NaCuTa2S4 (space group R3m) | HSEsol | calculated direct band gap 1.16 eV | calculated band gap with SOC 0.46 eV | calculated density 7.25 g/cm³ | energy relative to competing phases 31 meV/atom
Hg2ScIn3Sn2S12 (space group C2/m) | r2SCAN+rVV10 | modulus of elasticity in shear 22 GPa | modulus of elasticity in tension 58 GPa
ZnBe₃Se₄ (space group Cm, No. 8) | HSE06 with spin-orbit coupling where it matters, at 300 K | HSE06 density-of-states hole mass m_dh 0.57 m_e
BaFeO₂F (space group P3₁21, No. 152) | HSE06 hybrid DFT | calculated direct band gap 4.29 eV | calculated density 6.09 g/cm³ | energy relative to competing phases 73 meV/atom
HfTe (space group I4₁md, No. 109) | r2SCAN+rVV10 | calculated density 10.95 g/cm³ | energy relative to competing phases 32 meV/atom | cohesive energy E_c 5.38 eV atom⁻¹ | DOS at E_F 0.05 per eV per atom
NdAgCl₄(111) (space group P4/nbm, No. 125) | r2SCAN+rVV10 (remark: 4f levels left out) | ionization energy 6.9 eV
Ga3GeSe3 (space group R3m) | r2SCAN+rVV10 | calculated density 5.12 g/cm³ | energy relative to competing phases 156 meV/atom | cohesive energy E_c 3.46 eV atom⁻¹
BaPbTi₂O₆ (space group I4mm, No. 107), point defect N_O | r2SCAN, against HSE06's band edges | donor transition level below the conduction band minimum 2.08 eV | defect acceptor level above the valence band edge 1.17 eV | min(E_T − E_V, E_C − E_T) for the deepest defect level 1.17 eV
CuGe2P3 (space group Cc), interstitial H | the study of a defect (r2SCAN, against HSE06's band edges) | defect formation energy at mid-gap under the most favorable growth conditions 1.61 eV
moganite (SiO₂), (011) slab | r2SCAN meta-GGA | surface energy per unit area 1.7 J/m²; vs expt.: SiO2 (amorphous): mean surface energy = 0.26 J/m² (siloxane (Si-O-Si) surface)
orthorhombic CaMnO₃ | r2SCAN meta-GGA | magnetization M 0.0 μB/atom
Hf₄O₅(130) (space group I4/m, No. 87) | r2SCAN meta-GGA (remark: perhaps lowered by a distortion) | surface energy per unit area 0.5 J/m²
Tl₃VO₄ (space group P6₃, No. 173) | r2SCAN meta-GGA | compression modulus 8 GPa
Sc₂RuAl(311) (space group Fm3̄m, No. 225) | r2SCAN meta-GGA | work function Φ 3.6 eV
SrCuZnGaSe₂S₂ (space group P3₁, No. 144) | r2SCAN meta-GGA | modulus of elasticity in shear 29 GPa | modulus of elasticity in tension 74 GPa
Cs₆SbTe₅O₁₁F₇ (space group P1̄, No. 2) | derived from HSE06, and from the study of self-trapping (r2SCAN+rVV10, with the carrier's self-interaction removed), with any spin-orbit correction | calculated E_g (incl. any SOC shift) − STH level depth 1.82 eV